Calculated properties

According to r2SCAN+rVV10, the reaction O-W(NtBu)2(NMe2)* + H → O-W(NtBu)2* + HNMe2 (ligand's removal by a hydrogen atom; following O-H* + W(NtBu)2(NMe2)2 → O-W(NtBu)2(NMe2)* + HNMe2; the grafted W is bonded to one O of the surface) on OH-terminated α-cristobalite SiO2(101) with 4.9 OH nm⁻² as single silanols (slab area 1.63 nm² per cell) (remark: charges from the smooth valence density) has a Bader charge of the reacting W atom at the transition state of 2.30 e, a Bader charge of the reacting N atom at the transition state of -1.07 e and a Bader charge of the reacting H atom at the transition state of -0.02 e.

According to r2SCAN+rVV10, the etch step *WO + *F → WOF(g) (the W is an adatom, and takes F from the terrace) on W(110) + 0.9 F nm⁻² (terrace) (1.13 nm^2 surface supercell) (remark: the saddle may be that of another motion) has a Bader charge of the reacting W atom at the transition state of 0.52 e and a Bader charge of the reacting F atom at the transition state of -0.74 e.